* trigonal YGa2N3 (yttrium gallium nitride) (P-3m1): DFT-PBE softest optical mode frequency at q = 0 (negative if unstable) -164.6 cm⁻¹, relative permittivity εr (electronic contribution, averaged over directions) 9.923, direction-averaged n(0) 3.150